Q: What does PBE0-D3(BJ) give for the gas-phase reaction ZnCl(OiPr) → ZnCl(OH) + propene?
A: The size of the imaginary frequency along the reaction coordinate at the transition state is 1782 cm^-1, the internuclear distance of the partially broken C-H bond in the activated complex is 1.375 Å, the internuclear distance of the partially broken O-C bond in the activated complex is 1.901 Å and the forming O-H bond length in the transition state is 1.252 Å.

Task: estimate the PBE0-D3(BJ) result for the gas-phase reaction GeMe3(NiPr2) → GeHMe3 + iPrN=CMe2.
Answer: size of the imaginary frequency along the reaction coordinate at the transition state 822 cm^-1, internuclear distance of the partially broken C-H bond in the activated complex 1.423 Å, internuclear distance of the partially broken Ge-N bond in the activated complex 2.353 Å and forming Ge-H bond length in the transition state 1.737 Å

Task: estimate the PBE0-D3(BJ) result for the gas-phase reaction ZnEt2 + NH3 → ZnEt(NH2) + C2H6.
Answer: size of the imaginary frequency along the reaction coordinate at the transition state 1520 cm^-1, internuclear distance of the partially broken N-H bond in the activated complex 1.294 Å, internuclear distance of the partially broken Zn-C bond in the activated complex 2.266 Å, forming C-H bond length in the transition state 1.464 Å and forming Zn-N bond length in the transition state 2.003 Å

Q: What does PBE0-D3(BJ) give for the gas-phase reaction PH2(NEtMe) → PH + HNEtMe?
A: The size of the imaginary frequency along the reaction coordinate at the transition state is 1523 cm^-1, the internuclear distance of the partially broken P-H bond in the activated complex is 1.571 Å, the internuclear distance of the partially broken P-N bond in the activated complex is 1.898 Å and the forming N-H bond length in the transition state is 1.318 Å.

Task: estimate the PBE0-D3(BJ) result for the gas-phase reaction Ti(OEt)4 + H2S → Ti(OEt)3(SH) + EtOH.
Answer: size of the imaginary frequency along the reaction coordinate at the transition state 864 cm^-1, internuclear distance of the partially broken S-H bond in the activated complex 1.596 Å, internuclear distance of the partially broken Ti-O bond in the activated complex 1.955 Å, forming O-H bond length in the transition state 1.238 Å and forming Ti-S bond length in the transition state 2.916 Å

Task: estimate the PBE0-D3(BJ) result for the gas-phase reaction GaBr3 + HF → GaFBr2 + HBr.
Answer: size of the imaginary frequency along the reaction coordinate at the transition state 323 cm^-1, internuclear distance of the partially broken F-H bond in the activated complex 1.444 Å, internuclear distance of the partially broken Ga-Br bond in the activated complex 2.615 Å, forming Br-H bond length in the transition state 1.530 Å and forming Ga-F bond length in the transition state 1.835 Å

Task: estimate the PBE0-D3(BJ) result for the gas-phase reaction ZnHPh → Zn + C6H6.
Answer: size of the imaginary frequency along the reaction coordinate at the transition state 420 cm^-1, internuclear distance of the partially broken Zn-H bond in the activated complex 1.563 Å, internuclear distance of the partially broken Zn-C bond in the activated complex 2.292 Å and forming C-H bond length in the transition state 2.540 Å

Task: estimate the PBE0-D3(BJ) result for the gas-phase reaction Be(NEtMe)2 → Be(NHMe)(NEtMe) + C2H4.
Answer: size of the imaginary frequency along the reaction coordinate at the transition state 724 cm^-1, internuclear distance of the partially broken C-H bond in the activated complex 1.780 Å, internuclear distance of the partially broken N-C bond in the activated complex 1.572 Å and forming N-H bond length in the transition state 1.121 Å